Simulation summary

Formula & System & Method & Remark & Result \\
\hline
bare (0001) facet of β-phase Si3N4 & band of the rock of CH3 bonded to C (mixed with the rock of CH3 bonded to N; rock of CH2 bonded to C and N; the highest in wavenumber of 4 such; 2 modes per cell) at the reacting site after the step Hf(NEtMe)4 → Hf(NEtMe)3* + NEtMe*, lateral cell size 1.5 nm² & r²SCAN+rVV10 & such values missed their lab check in r2SCAN+rVV10; the product may have lower forms & intensity-weighted mean harmonic frequency 1221 1/cm \\
Mg solute at the Σ3 (111)[1-10] STGB in fcc Cu & Cu-site substitution in the boundary plane, coverage one solute per 0.66 nm² & r²SCAN & this method missed its lab check & segregation energy from substitutional solution in bulk copper (negative when the solute is bound) 0.00 eV \\
amorphous SiO2 on amorphous InGaZnO4 & In atom (bonded to 5 O at 2.01 to 2.15 Å; 4.8 Å into the amorphous InGaZnO4 from the interface) in a stack & HSE & one small model of the interface & indium partial atomic charge (IAO scheme, ground state) 1.16 e \\
zinc- and germanium-codoped wurtzite GaN, with 4.17% and 4.17% of cation sites occupied, respectively & unstressed, disorder represented by a single Ga44Zn2Ge2N48 quasirandom cell & r²SCAN+rVV10 & - & unit-cell volume per cation site 22.63 Å^3; axial ratio 1.629; internal parameter u averaged over the cell 0.3766 \\
clean Si(111)-2×2 with adatoms & band of the Si-H stretch of SiH bonded to four Si (one mode per cell) at the reacting site after the step BH3(g) → BH2* + H* (at an adatom and the nearest rest atom (bare Si and bare Si)), 1.5 nm² cell & r²SCAN+rVV10 & the product may have lower forms & average bond length for the stretching mode 1.497 Å; bond-projected interatomic force constant in Cartesian coordinates 15.9 eV/Å² \\
N2(ads) on NiSi(111) with Ni/Si termination & - & optB88-vdW//rev-vdW-DF2 & the same calculation in rev-vdW-DF2 missed its lab check & adsorption energy (negative values indicate binding) -0.25 eV; formation energy relative to NH3(g) and H2(g) 1.30 eV \\
an O vacancy in amorphous Ga2O3 & Fermi level at the conduction band minimum, against ½O2 & HSE & a learned potential made the glass; not checked against measurements & σ_Ef at the most stable site, over samples, q = +2 0.36 eV; σ_Ef at the most stable site, over samples, q = 0 0.14 eV \\
gaseous Se2 & name: diselenium & PBE0-D3(BJ)//ωB97X-D3(BJ) & not checked against measurements & VIE 9.01 eV; adiabatic IE 8.97 eV; vertical electron affinity EA_v 1.72 eV; VDE (anion) 1.96 eV \\
Ta at the symmetric [1-210] tilt grain boundary with (10-11) boundary plane in hcp Ru & A = 0.66 nm² per solute & GGA-PBEsol & only its sign in r2SCAN was checked against measurements & change in Griffith work of interfacial separation per solute atom (Rice-Wang, negative if embrittling), solute kept at the site where cleavage finds it 0.28 eV \\
hydroxylated (-111)-oriented monoclinic ZrO2 with 4.5 bridging OH nm⁻², plus 0.8 adsorbed HF nm⁻² & removal of one surface atom as H2O(g), lateral cell area of 1.33 nm² & rev-vdW-DF2//r²SCAN+rVV10 & not checked against measurements; a rebuilt layer, which a real surface needn't reach; an upper bound & energy required for removal at the least strongly held site found, any ligands being taken from the surface 1.09 eV \\
the gas-phase dissociative ionization e⁻ + AlF(OH) → Al(OH)⁺ + F + 2 e⁻ & - & r²SCAN-D4//ωB97X-D3(BJ) & not checked against measurements & 0 K thermochemical limit for the reaction 13.60 eV \\
amorphous mixed oxide of indium, gallium and zinc in the atomic proportions 2:2:1 & Zn atom (with a share of the trapped electrons; neighbours O at 2.03, 2.10 and 2.18 Å; nearest metal Ga at 2.50 Å; 4.5 Å from the defect) at interstitial H (charge -1; as a hydroxyl; nearest metals Zn at 2.5 Å, In at 2.7 Å, In at 2.8 Å, Ga at 2.9 Å and Zn at 2.9 Å) & r²SCAN & such values missed their lab check; a learned potential made the glass; it may ionize in a larger cell; metals trap two of the electrons, and in HSE06 such forms are almost never as stable as charge +1; includes a lasting rearrangement of the glass & electric quadrupole interaction constant C_Q(⁶⁷Zn) 16.3 MHz; electric field gradient asymmetry parameter 0.51 \\